Crystal, Space group, Method, Result
Ta4Nb3Mn, "P4/mmm, No. 123", DFT-r2SCAN, interband ε_2 at 0.5 eV 86; interband ε_2 at 0.75 eV 33; interband ε_2 at 1 eV 22; interband ε_2 at 1.25 eV 23; interband ε_2 at 1.5 eV 23; interband ε_2 at 2 eV 20
TbPdSb2, P4/nmm, DFT-r2SCAN, interband ε_2 at 0.5 eV 100; interband ε_2 at 0.75 eV 48; interband ε_2 at 1 eV 35; interband ε_2 at 1.25 eV 25; interband ε_2 at 1.5 eV 15; interband ε_2 at 2 eV 9.0
SrPd6Cu6, "Immm, No. 71", DFT-r2SCAN, interband ε_2 at 3 eV 13; interband ε_2 at 5 eV 4.9
Hf2BC, "Cmcm, No. 63", DFT-r2SCAN, interband ε_2 at 0.5 eV 18; interband ε_2 at 0.75 eV 12; interband ε_2 at 1 eV 10; interband ε_2 at 1.25 eV 10; interband ε_2 at 1.5 eV 12; interband ε_2 at 2 eV 15
Sc2Mo4Si5, "Ibam, No. 72", DFT-r2SCAN, interband ε_2 at 0.5 eV 30; interband ε_2 at 0.75 eV 25; interband ε_2 at 1 eV 25; interband ε_2 at 1.25 eV 24; interband ε_2 at 1.5 eV 25; interband ε_2 at 2 eV 25
Ca2Ir4GaSi3, "P-4m2, No. 115", DFT-r2SCAN, interband ε_2 at 3 eV 11; interband ε_2 at 5 eV 5.9
Sc2Zn2Ga, "Cmmm, No. 65", DFT-r2SCAN, interband ε_2 at 0.5 eV 67; interband ε_2 at 0.75 eV 37; interband ε_2 at 1 eV 19; interband ε_2 at 1.25 eV 17; interband ε_2 at 1.5 eV 15; interband ε_2 at 2 eV 13
Hf2Pt3Ag, "P4mm, No. 99", DFT-r2SCAN, interband ε_2 at 3 eV 16; interband ε_2 at 5 eV 16
PdPb2, "I4/mcm, No. 140", DFT-r2SCAN, interband ε_2 at 3 eV 13; interband ε_2 at 5 eV 5.7
Ca2MgIn, "Cmcm, No. 63", DFT-r2SCAN, interband ε_2 at 3 eV 4.7; interband ε_2 at 5 eV 4.5
LaIr2P2, "P4/nmm, No. 129", DFT-r2SCAN, interband ε_2 at 0.5 eV 39; interband ε_2 at 0.75 eV 28; interband ε_2 at 1 eV 16; interband ε_2 at 1.25 eV 18; interband ε_2 at 1.5 eV 14; interband ε_2 at 2 eV 16
YAg8Zn4, I4/mmm, DFT-r2SCAN, interband ε_2 at 3 eV 5.4; interband ε_2 at 5 eV 5.2